When MgHgZn2Se4 (magnesium mercury zinc selenide) [R3m, no. 160] is calculated with optB88-vdW (remark: doubtful: it includes the strain energy of another functional's geometry), the formation energy is -0.7 eV/atom. When La2Pd2O5 (lanthanum palladium oxide) [P4_2/m, no. 84] is calculated with WC (remark: doubtful: it includes the strain energy of another functional's geometry), the formation energy is -2.2 eV/atom. When KNaLiAs (potassium sodium lithium arsenide) [R3m, no. 160] is calculated with PET-OMat-S (machine-learned potential), the formation energy is -0.5 eV/atom. When SrMgAu2Ge2 [P-3m1] is calculated with MS0 (remark: doubtful: it includes the strain energy of another functional's geometry), the formation energy is -0.6 eV/atom. When Al3Ga2PAs4 [Imm2, no. 44] is calculated with PET-OMat-S (machine-learned potential), the formation energy is -0.4 eV/atom. We ran r2SCAN+D4 on NaBeAs (sodium beryllium arsenide) [P6_3/mmc, no. 194] and found that its formation energy is -0.5 eV/atom. We ran vdW-DF on NbWSe2Te2 [P3m1, no. 156] and found that its formation energy is -0.4 eV/atom. We ran DFT-LDA on intermetallic Au2AgAl [Immm, no. 71] (remark: doubtful: it includes the strain energy of another functional's geometry) and found that its formation energy is -0.2 eV/atom. When SnSbAs2 [Cm, no. 8] is calculated with SG4, the formation energy is -0.1 eV/atom. When Li3PSe4 [I-42m, no. 121] is calculated with r²SCAN, the formation energy is -0.9 eV/atom. We ran r2SCAN+rVV10 on LiAgAl2Se4 [I-42m] and found that its formation energy is -1.0 eV/atom. We ran DFT-LDA on intermetallic CaYIr2 [P4/mmm, no. 123] (remark: doubtful: it includes the strain energy of another functional's geometry) and found that its formation energy is -0.5 eV/atom. We ran SevenNet-l3i5 (machine-learned potential) on RbMgInF4 [I4mm] and found that its formation energy is -2.8 eV/atom. We ran DFT-LDA on SnGeSSe3 [P3m1] (remark: doubtful: it includes the strain energy of another functional's geometry) and found that its formation energy is -0.3 eV/atom. When PrFe2SiGe [Cmcm] is calculated with GGA-PBEsol, the formation energy is -0.6 eV/atom. We ran r²SCAN on KLi2Sb (potassium lithium antimonide) [Amm2, no. 38] and found that its formation energy is -0.7 eV/atom.